Computed values

ZrTiGe2Si2 (space group C2) (+3% biaxial strain in the (001) plane) was studied in rSCAN, where its density of states within about 0.2 eV of the Fermi energy equals 0.330 states/eV per atom. IKPTi (space group R3m) was studied in DFT-LDA, where its density of states within about 0.2 eV of the Fermi energy equals 0.655 states/eV per atom, its Fermi velocity averaged over the Fermi surface equals 1.115 10⁵ m/s, its spin polarization P close to the Fermi level equals 73.29 % and its highest spin moment of any atom equals 0.655 Bohr magnetons. S4SnZr (space group P-4m2) was studied in DFT (PBEsol) (remark: doubtful), where its density of states within about 0.2 eV of the Fermi energy equals 0.110 states/eV per atom. N2VW (space group Pmm2) (-2.4% axial strain in the [001] direction) was studied in DFT (PBE), where its density of states within about 0.2 eV of the Fermi energy equals 0.480 states/eV per atom, its Fermi velocity averaged over the Fermi surface equals 3.956 10⁵ m/s, its E_strained − E_unstrained equals 10.47 meV atom⁻¹ and its uniaxial normal stress (compression negative) equals -14.60 GPa.